First-principles data

We ran AFQMC on cohesion (against r²SCAN) on Mg3GaN3 (Cc, no. 9) and found that its AFQMC correction to the cohesive energy is -0.01 eV atom⁻¹.
We ran r2SCAN meta-GGA on Li3Y3SnF16 (P-4, no. 81) and found that its cell volume per atom is 12.1 Å³ per atom.
When BeB2O4 (R-3) is calculated with r2SCAN meta-GGA, the shear modulus is 172 GPa and the modulus of elasticity in tension is 425 GPa.
When Na2MgMn2P2F2 (I4/mmm, no. 139) is calculated with r2SCAN meta-GGA, the enthalpy of formation is -1.75 eV atom⁻¹.